Computed values

Rh(111) slab, initially bare, with O surface coverage of 1.3 atoms per square nanometre, 0.75 nm² surface cell; r²SCAN+rVV10 (remark: its electronic state is in doubt; r2SCAN+rVV10's magnetism here may be an artefact); mean net atomic charge (Bader) before modification, surface Rh that gains 1 added O neighbors: -0.05 e; mean net atomic charge (Bader) after modification, surface Rh with 1 added O neighbors: 0.21 e; average backbond length to Rh before the modification for surface Rh bound to 1 of the added O (intact backbonds only): 2.668 Å; mean bond distance from surface Rh carrying 1 added O to its back-bonded Rh neighbours, intact bonds, after modification: 2.707 Å
initially clean rutile SnO₂(110) slab after H adsorption to 14.0 H per nm², 1.29 nm² surface cell; r²SCAN+rVV10 (remark: a rebuilt layer, which a real surface needn't reach; electrons probably enter the slab's conduction band, so it's sensitive to the cell and method; sensitive to the slab's thickness); ⟨q_Bader⟩ before modification, lifted surface O bonded to 2 added H: -1.26 e; mean Bader charge after the modification, lifted surface O bonded to 2 H of the added atoms: -1.26 e; mean intact O–Sn back-bond length prior to modification for a raised surface O atom that binds 2 added H: 1.978 Å; avg. O–Sn backbond length, post-modification (intact bonds only, raised surface O with 2 added H attached): 2.230 Å
HF-loaded (1.0 per nm²) AlN(0001) with 75 % F coverage relative to top-layer Al, 1.00 nm² surface cell; r²SCAN+rVV10 (remark: a rebuilt layer, which a real surface needn't reach; the polar slab has an unscreened field); mean net atomic charge (Bader) before modification, surface Al that gains 1 added F neighbors: 2.52 e; mean net atomic charge (Bader) after modification, surface Al with 1 added F neighbors: 2.53 e; average bond length d_avg of unbroken back bonds to F and N (pre-modification, surface Al that bonds to 1 added F): 1.970 Å; average intact back-bond distance to F and N on the modified surface, for surface Al coordinated by 1 added F: 2.051 Å
Ge(100) slab with Cl surface coverage of 7.8 atoms per square nanometre, built from the bare p(2×2) surface with buckled dimers, 1.28 nm² surface cell; r²SCAN+rVV10 (remark: a rebuilt layer, which a real surface needn't reach); mean net atomic charge (Bader) before modification, surface Ge that gains 1 added Cl neighbors: 0.01 e; mean net atomic charge (Bader) after modification, surface Ge with 1 added Cl neighbors: 0.43 e; average backbond length to Ge before the modification for surface Ge bound to 1 of the added Cl (intact backbonds only): 2.490 Å; mean bond distance from surface Ge carrying 1 added Cl to its back-bonded Ge neighbours, intact bonds, after modification: 2.483 Å
H-terminated diamond(100)-(2×1), one H per dimer atom, after adsorption of 3.0 HF per nm², 1.01 nm² surface cell; r²SCAN+rVV10 (remark: a rebuilt layer, which a real surface needn't reach); mean net atomic charge (Bader) before modification, surface C that gains 1 added F neighbors: 0.01 e; mean net atomic charge (Bader) after modification, surface C with 1 added F neighbors: 0.42 e; average backbond length to C before the modification for surface C bound to 1 of the added F (intact backbonds only): 1.566 Å; mean bond distance from surface C carrying 1 added F to its back-bonded C neighbours, intact bonds, after modification: 1.560 Å
reconstructed α-cristobalite SiO₂(101) with NH₂, after adsorbing 3.7 HF per nm², 1.63 nm² surface cell; r²SCAN+rVV10 (remark: the surface is metastable, as it has a lower form); ⟨q_Bader⟩ before modification, lifted surface N bonded to 1 added H: -1.60 e; mean Bader charge after the modification, lifted surface N bonded to 1 H of the added atoms: -1.12 e
Ru(10-10) slab, initially bare, with H surface coverage of 2.2 atoms per square nanometre, 0.92 nm² surface cell; r²SCAN+rVV10 (remark: its electronic state is in doubt; r2SCAN+rVV10's magnetism here may be an artefact); mean net atomic charge (Bader) before modification, surface Ru that gains 1 added H neighbors: -0.04 e; mean net atomic charge (Bader) after modification, surface Ru with 1 added H neighbors: 0.06 e; average backbond length to Ru before the modification for surface Ru bound to 1 of the added H (intact backbonds only): 2.627 Å; mean bond distance from surface Ru carrying 1 added H to its back-bonded Ru neighbours, intact bonds, after modification: 2.638 Å
otherwise bare anatase TiO₂(001) slab carrying 7.0 adsorbed HF per nm², 1.28 nm² surface cell; r²SCAN+rVV10 (remark: a rebuilt layer, which a real surface needn't reach; the starting surface has a lower form); mean net atomic charge (Bader) before modification, surface Ti that gains 1 added F neighbors: 2.29 e; mean net atomic charge (Bader) after modification, surface Ti with 1 added F neighbors: 2.38 e; d_bb(Ti–O), mean over intact back bonds, before modification, surface Ti bonded to 1 added F: 1.961 Å; mean bond distance from surface Ti carrying 1 added F to its back-bonded O neighbours, intact bonds, after modification: 1.921 Å
a rearranged form of bare β-Si3N4(0001), after adsorbing 9.3 H per nm², 1.50 nm² cell; r²SCAN+rVV10 (remark: a rebuilt layer, which a real surface needn't reach); mean net atomic charge (Bader) before modification, surface N that gains 1 added H neighbors: -2.34 e; mean net atomic charge (Bader) after modification, surface N with 1 added H neighbors: -1.99 e; d_bb(N–Si), mean over intact back bonds, before modification, surface N bonded to 1 added H: 1.745 Å; mean bond distance from surface N carrying 1 added H to its back-bonded Si neighbours, intact bonds, after modification: 1.717 Å
W(110) slab, initially bare, with Br surface coverage of 14.2 atoms per square nanometre, 0.85 nm² surface cell; r²SCAN+rVV10 (remark: a rebuilt layer, which a real surface needn't reach); ⟨q_Bader⟩ before modification, lifted surface W bonded to 5 added Br: -0.07 e; mean Bader charge after the modification, lifted surface W bonded to 5 Br of the added atoms: 1.65 e
HF-covered hexagonal La₂O₃(0001) (5.8 HF per nm², starting from the bare surface), 1.20 nm² surface cell; r²SCAN+rVV10 (remark: a rebuilt layer, which a real surface needn't reach); mean net atomic charge (Bader) before modification, surface La that gains 1 added F neighbors: 2.09 e; mean net atomic charge (Bader) after modification, surface La with 1 added F neighbors: 2.16 e; d_bb(La–O), mean over intact back bonds, before modification, surface La bonded to 1 added F: 2.497 Å; mean bond distance from surface La carrying 1 added F to its back-bonded O neighbours, intact bonds, after modification: 2.459 Å
ZrN(100) surface carrying 28.6 adsorbed hydrogen atoms per nm², with no adsorbates beforehand, 0.84 nm² surface cell; r²SCAN+rVV10 (remark: a rebuilt layer, which a real surface needn't reach); mean net atomic charge (Bader) before modification, surface Zr that gains 1 added H neighbors: 1.91 e; mean net atomic charge (Bader) after modification, surface Zr with 1 added H neighbors: 1.95 e; d_bb(Zr–N), mean over intact back bonds, before modification, surface Zr bonded to 1 added H: 2.288 Å; mean bond distance from surface Zr carrying 1 added H to its back-bonded N neighbours, intact bonds, after modification: 2.273 Å